CdNPPu (space group R-3m) by r2SCAN meta-GGA → average Bader charge of Pu 2.00 e, average Bader charge of Cd 0.55 e, average Bader charge of P -1.07 e, average Bader charge of N -1.49 e
Cu2IrO5 (space group C2/c) by r2SCAN meta-GGA → average Bader charge of Cu 1.32 e, average Bader charge of Ir 2.07 e, average Bader charge of O -0.94 e
Au5Pd6Sn (space group Immm) by r2SCAN meta-GGA → average Bader charge of Pd -0.03 e, average Bader charge of Au -0.15 e, average Bader charge of Sn 0.95 e
AsCoSc (space group P2_1/m) by r2SCAN meta-GGA → average Bader charge of Sc 1.53 e, average Bader charge of Co -0.23 e, average Bader charge of As -1.30 e
CeRb3Sc3Se8 (space group R-3m) by r2SCAN+rVV10 → average Bader charge of Rb 0.80 e, average Bader charge of Ce 1.84 e, average Bader charge of Sc 1.82 e, average Bader charge of Se -1.21 e
BaCuO4 (space group P-1) by r2SCAN meta-GGA → average Bader charge of Ba 1.63 e, average Bader charge of Cu 1.25 e, average Bader charge of O -0.72 e
C16H14N4O4 (space group P2_1/c) by r2SCAN+rVV10 → average Bader charge of C 0.48 e, average Bader charge of H 0.19 e, average Bader charge of O -1.25 e, average Bader charge of N -1.34 e
BaHo2NiO5 (space group Immm) by r2SCAN+U → average Bader charge of Ba 1.55 e, average Bader charge of Ho 2.14 e, average Bader charge of Ni 1.25 e, average Bader charge of O -1.41 e